Computed values

formula, symmetry, system, method, remark, E_surf [J/m²]
Hf₂Mo₂C₃ (110), "C2/m, no. 12", film thickness 9.0 Å, GGA-PBEsol, -, 3.11
Pd3Te2, Ibam, "(010) surface, 5.5 Å film", HSE, doubtful: it includes the strain energy of another functional's geometry, 0.45
Ti₂TaCo₃ (001), "Imma, no. 74", film thickness 5.9 Å, GGA-PBEsol, -, 2.48
LaAu₂ZnGa₂ (11-20), "P-3m1, no. 164", film thickness 8.7 Å, LDA (VWN), doubtful: it includes the strain energy of another functional's geometry, 1.20